First-principles data

| compound | symmetry | functional | result |
|---|---|---|---|
| Y5NiS4 | C2/m | r2SCAN meta-GGA | width of hyperbolic range 0.00 eV; mean interband ε2 from 800 to 2500 nm 28 |
| Cs2VF6 | Cmcm | r2SCAN+U | mean Bader basin volume (Cs) 33.1 Å³; mean Bader basin volume (V) 6.5 Å³; mean Bader basin volume (F) 15.3 Å³ |